Calculated properties

Formula & Symmetry & Case & Method & Remark & Result \\
\hline
BiPdTe & P213 & r2SCAN structure & r2SCAN+SOC & without dispersion, so weakly bound layers or chains may lie too far apart & ballistic conductance per unit area across the (001) plane 0.348 ×10¹⁵ S/m²; ballistic conductance per unit area across the (110) plane 0.323 ×10¹⁵ S/m²; ballistic conductance per unit area across the (111) plane 0.325 ×10¹⁵ S/m² \\
β-gallium oxide & - & gallium vacancies, tetrahedral Ga site, q = -3, free-carrier scattering neglected, defect concentration 1 × 10²⁰ cm⁻³, lattice parameters b < c < a & PBEsol (partly with r2SCAN force constants) + T-matrix and Boltzmann transport & the same calculation in r2SCAN missed its lab check on dopants that give free carriers; the defect's scattering is probably a little low; the change in the bonds probably reaches beyond the atoms calculated; a lower structure may have been missed; this charge state may not be the stable one & κ_L along a at room temperature 9.75 W/(m·K); κ_ph (∥ b, T = 300 K) 14.9 W/(m·K); lattice thermal conductivity perpendicular to the ab plane at room temperature 12.3 W/(m·K) \\
the reaction Ni(CH2CHCH2)(Cp)* + H* → Ni(CH2CHCH2)* + CpH* on Ni(111) & - & - & harmonic transition-state theory on rev-vdW-DF2 & this method missed its lab check on barriers; the path may rise further; a lower path, on which other bonds change too, may exist; only an estimate, as no saddle converged & log10 of the forward reaction rate per site in s⁻¹ at unit coverages and 200 °C 7.3; log10 of the forward reaction rate per site in s⁻¹ at unit coverages and 300 °C 8.1; log10 of the forward reaction rate per site in s⁻¹ at unit coverages and 400 °C 8.7; log₁₀(k_−1/s⁻¹), reverse step, per site with θ = 1 for each reacting adsorbate, T = 300 °C 1.7 \\
hydroxylated monoclinic ZrO2(-111) with 4.5 bridging OH nm⁻² & - & reaction O-H* + Zr(NMe2)4 → O-Zr(NMe2)3* + HNMe2 (Zr(NMe2)4 = tetrakis(dimethylamido)zirconium) at a full inhibitor layer of (dimethylamino)trimethylsilane (bound by SiMe3(NMe2) + H* → SiC3H9* + C2H7N; 3.0 per nm²), less one molecule per cell,, in-plane cell area 1.33 nm², pressure of the gas 10 Pa & transition-state theory on r2SCAN+rVV10 & not checked against measurements; a higher saddle may lie on the way; an unconfirmed saddle; with estimated vibrations & Arrhenius activation energy E_a with the adsorbed state as initial state, T = 250 °C 0.54 eV; log₁₀ of the Arrhenius prefactor for the surface reaction starting from the adsorbed state, in s⁻¹, at 250 °C 13.1; log10 of the forward rate constant from the adsorbed state (s⁻¹) at 250 °C 7.8; common logarithm of the rate coefficient for the reverse process (per second) at 250 °C 5.0; log10 of the reaction probability at 250 °C -4.5 \\
a-InGaZnO4 (low density, 5.53 g/cc) & - & O atom (neighbours Zn at 2.04 Å (which has 5 O), Zn at 2.06 Å (4 O), In at 2.07 Å (5 O), In at 2.10 Å (5 O)), pristine, quenched model 3, 1 eV broadening, energies calibrated against the measured ZnO peak & r2SCAN with half a core hole & not checked against measurements; a learned potential made the glass & maximum cross-section σ_max of the 1st of 2 O K-edge absorption peaks 0.94 Mb; O K-edge XAS peak cross-section (peak 2 of 2) 1.02 Mb \\
gas-phase reaction SbCl3(NMe3) → SbCl3 + NMe3 & - & - & a collision-limit estimate on ωB97M(2)//PBE0-D3(BJ) & not checked against measurements & log10 of an upper bound on the high-pressure rate constant in s⁻¹ at 200 °C 11.4; log10 of an upper bound on the high-pressure rate constant in s⁻¹ at 300 °C 12.6 \\
CoCp2 adsorbed on dried amorphous SiO2, with strained, exposed Si and 1.4 free OH per nm² & - & coverage 0.69 per nm², intact & r2SCAN+rVV10 & one small patch, and a learned potential made the glass; the surface is metastable, as it has a lower form & deformation energy of the surface 1.25 eV; distortion energy of the adsorbate, E_dist,ads 0.44 eV; ΔE_int of the deformed adsorbate and slab -2.67 eV; nonlocal correlation contribution to the adsorption energy (dispersion) -0.41 eV \\
zinc-blende GaAs & F-43m & B on As's site, charge -2, atom: Ga with 1 B at 2.08 Å and 3 As at 2.53 Å, 2.1 Å from the defect & HSE06 ΔSCF on r2SCAN geometries & such values missed their lab check, which had only other elements; one k-point can split like atoms by about 0.3 eV & change in gallium 2p binding energy from its perfect-crystal value -1.00 eV \\
initially bare bixbyite In2O3(111), after replacing 0.6 O per nm² by S & - & 1.78 nm² surface cell & RPBE//r2SCAN+rVV10 & - & vacuum level shift relative to the unmodified surface, referenced to the electrostatic potential deep in the slab 0.15 eV \\
the aqueous cleavage of the Si-Si bond of Si(SiH3)(OH)2-SiH3 (a cluster model of silicon) by HF with HCl & - & 3 further explicit waters, etchant at 1 mol/L, its parts already together, associative path & r2SCAN-D4/SMD//B3LYP-D4 & this method missed its lab check; the change with temperature is unreliable & lg(k/s⁻¹) per bond from Eyring theory at 80 °C and c(preassociated etchant) = 1 mol/L -1.6 \\
Br atom loss from gaseous HfCl3Br to form HfCl3 & - & - & ωB97M-V//ωB97X-D3(BJ) & not checked against measurements & bond dissociation energy D_0 4.45 eV \\
N(CH3)2 adlayer on the Ru/Si-terminated RuSi(110) surface (CsCl structure) & - & surface cell area 0.97 nm² & rev-vdW-DF2 & not checked against measurements; the surface itself rearranges & mean energy of formation per adspecies at a surface density of 6.2 nm⁻², relative to CH4(g), NH3(g) and H2(g) 2.14 eV \\
pseudomorphic Ti on Rh(111) & - & 3 monolayers & r2SCAN+rVV10 & the slab's magnetism may be an artefact & E_vac − E_F 4.57 eV; nearest-neighbor distance from the first layer to substrate Rh 2.65 angstrom; size of the outermost atomic layer's Hirshfeld spin moment, per atom 0.84 μB; d-band center of the top layer relative to the Fermi level 1.36 eV \\
a free-standing (110) film of 5 cation layers cut from rock salt (Fm-3m) ZnO & - & bare & r2SCAN on r2SCAN+rVV10 geometries & not checked against measurements; unsure, as the film's gap is nearly or fully closed in r2SCAN+rVV10 & surface energy (mean of both faces) 1.80 J/m²; E − E_bulk(wurtzite, P63mc) 780.0 meV per cation; vacuum-level difference ΔE_vac between the two sides (absolute value) 0.00 eV \\
amorphous Si3N4 with 4.3 NH2 and 4.3 NH per nm², carrying the product of N-H* + RuCp2 → N-Ru(C5H5)* + CpH & - & reaction Ru(C5H5)* + H2 → RuH* + CpH, 1.16 nm² supercell & ωB97M-V//r2SCAN+rVV10 & not checked against measurements; its edge-sharing tetrahedra may be unusually reactive; one patch of a glass that a learned potential made; the reference surface relaxed to a lower form; the slab has a lower form; the surface rearranged as it relaxed & overall reaction energy, separated reactants to separated products 2.86 eV \\
otherwise unpassivated GaN(10-10) surface & - & reaction Zn(C2H5)2(g) + NH2* → NH(ZnC2H5)* + C2H6(g) (exchange with a surface group; the two bonds swap partners) at a surface Ga atom, H* on an N next to the site, 1.32 nm² cell & r2SCAN+rVV10 & not checked against measurements & energy of adsorption before reaction, with negative values for bound states -1.40 eV; reaction energy ΔE, separated reactants → separated products -1.70 eV; energy of reaction from isolated reactants to adsorbed products, before any product desorbs -2.10 eV; E_des (product) 0.40 eV \\